optB88-vdW run on As2SeSCl2 (space group Pm) (remark: doubtful: it includes the strain energy of another functional's geometry) finished: AsSCl–AsSeCl mixing energy (P21/m endmembers as reference) = 2.175 meV per atom